Simulation summary

compound  space group  functional  ΔE_f [eV/atom]
PdRh₂Se₄  Fd3̄m  r2SCAN  -0.47
Cr₆Ni₁₆Si₇  Fm3̄m  r2SCAN  -0.42
Ir₃La₂Sn₅  Cmc2₁  r2SCAN  -0.70
MgO₁₀P₂V₂  C2/m  r2SCAN+U  -2.61
Sr3Ca2Mg  Cmmm  r2SCAN  0.02
Ag₂Ba₃O₉Pu  P3̄m1  r2SCAN  -2.10
B₄Os₃Sc  Cmcm  r2SCAN  -0.50
MgSrZn₄  F4̄3m  r2SCAN  -0.13
C28H28MnN6O12  P-1  r2SCAN+rVV10  -0.43
Ag₃AuY₄  P4/mmm  r2SCAN  -0.47
triclinic rubidium bichromate  -  r2SCAN  -2.03
IrLi₃O₆Rh₂  C2/m  r2SCAN  -1.35
Ca₂Co₄Ga₂La  C2/m  r2SCAN  -0.16
Hf2Ni3Si4  Cmce  r2SCAN  -0.76
Ge₄Ho₁₁In₆  I4/mmm  r2SCAN  -0.81
KMnO₂  P2₁/m  r2SCAN+U  -1.97
Al₃Cu₂Fe  Cmmm  r2SCAN  -0.24
B₂CoN₂NiY₂  P4̄m2  r2SCAN  -1.18
MgO₁₀V₄  P1̄  r2SCAN+U  -2.44
Ba₃SnTe₄  P4/mmm  r2SCAN+rVV10  -1.60
BiLi₄S₈Y₃  R3̄m  r2SCAN  -1.80
Ag₂La₂Sn₃  Cmcm  r2SCAN  -0.65
LaRhSi₂  R3̄m  r2SCAN  -0.97
Na3Pu3SnSe8  R-3m  r2SCAN+rVV10  -1.48
Rb2LiYAt6  Fm-3m  r2SCAN+rVV10  -1.34
GaMgZn  C2/m  r2SCAN  -0.12
AgInSe₄Si  I4̄  r2SCAN+rVV10  -0.50
Ag₂F₄Li  Fddd  r2SCAN  -1.77
Pt₂YZn  R3̄m  r2SCAN  -0.98
RuScY  I4mm  r2SCAN  -0.39
TaNbMoCr  F-43m  r2SCAN  0.01
K2NiI4  P-1  r2SCAN+U+rVV10  -1.04